Computed values

Cs<sub>3</sub>Tb<sub>2</sub>Te<sub>2</sub>BrCl<sub>4</sub> (Pmmn, orthorhombic) by r²SCAN+rVV10 (remark: 4f moments left out) => net moment 0.00 μB per atom
RhZnAl<sub>2</sub> (Cmme, orthorhombic) by r²SCAN => bulk modulus 155 GPa
LaPd<sub>3</sub>Si (P4/nmm, tetragonal) by r²SCAN => energy of formation -0.90 eV per atom
BaCu2Te2 (Pnma) by r²SCAN+rVV10 => calculated band gap 0.75 eV
SrCa<sub>2</sub>Pb<sub>4</sub>S<sub>7</sub> (P1, triclinic) by HSE06 with spin-orbit coupling where it matters, averaged at 300 K, over all directions => mean hole mass in HSE06 0.57 mₑ
GaSiCN (Pmc2<sub>1</sub>, orthorhombic) by r²SCAN => net moment 0.00 μB per atom
tetragonal CaTiO<sub>3</sub> by r²SCAN+rVV10 => energy of formation -3.49 eV per atom [experiment: CaTiO3 (Pnma): formation enthalpy = -1660.6 kJ/mol (298 K)]
CuTcO<sub>4</sub> (I-4, tetragonal) by r²SCAN => volume 20.6 Å³ per atom